We ran dielectric-dependent PBE0 on the amorphous Zr0.8Al0.2O1.9/4H-SiC heterojunction (remark: a learned potential made the glass) and found that its computed forbidden gap width of the dielectric is 5.797 eV.

When GaSb(100)/PdSe(001) is calculated with r2SCAN+rVV10 with HSE06 band edges, the valence band offset E_v(GaSb) − E_v(PdSe) is 0.65 eV and the conduction band offset E_c(GaSb) − E_c(PdSe) is 0.35 eV.